formula; symmetry; case; functional; calculated electronic band gap [eV]
In4Al2As3Sb3; Cm; -; DFT (PBE); 0.00
B₂NP; -; ultrathin sheet; r²SCANh; 2.62